Calculated properties

Calculations on the band of the Hf-Cl stretch of Cl bonded to Hf (mixed with the motion of the slab's own bonds; the lower in wavenumber of 2 such; one mode per cell) at the reacting site after the step N-H* + HfCl4 → N-HfCl3* + HCl on (2×1)-reconstructed Si(100) surface with each dimer capped by one NH₂ and one H and all NH₂ on the same side of the row (A_cell = 1.2 nm²) with rev-vdW-DF2 (remark: the product may have lower forms; less sure, as it couples to atoms that were held) yield a harmonic vibrational wavenumber ν̃ of 298 1/cm.